Computed values

We ran DFT (r2SCAN) on a dilute solid solution of selenium in NbTi$_2$C$_3$ [Pnma] and found that its E$_{sol}$(Se_C) is 0.89 eV, its enthalpy of solution of Se substituting for C at the solubility limit is 2.45 eV and its volume change per Se atom substituting for C is 13.4 Å3.
We ran DFT (PBEsol) on a dilute solid solution of selenium in V$_2$Ti$_2$C$_3$ [C2/m] and found that its E$_{sol}$(Se_C) is 1.38 eV, its enthalpy of solution of Se substituting for C at the solubility limit is 3.60 eV and its volume change per Se atom substituting for C is 13.5 Å3.
When a dilute solid solution of selenium in V$_8$C$_7$ [P4$_3$32] is calculated with DFT (r2SCAN), the E$_{sol}$(Se_C) is 3.66 eV, the enthalpy of solution of Se substituting for C at the solubility limit is 4.59 eV and the volume change per Se atom substituting for C is 11.6 Å3.
We ran DFT (r2SCAN) on a dilute Se solute in V4GaC3 [P63/mmc] and found that its E$_{sol}$(Se_C) is 3.29 eV, its enthalpy of solution of Se substituting for C at the solubility limit is 4.66 eV and its volume change per Se atom substituting for C is 14.5 Å3.
When a dilute Se solute in Ti3MoC3 [Cmcm] is calculated with DFT (r2SCAN), the E$_{sol}$(Se_C) is 1.14 eV, the enthalpy of solution of Se substituting for C at the solubility limit is 3.04 eV and the volume change per Se atom substituting for C is 11.9 Å3.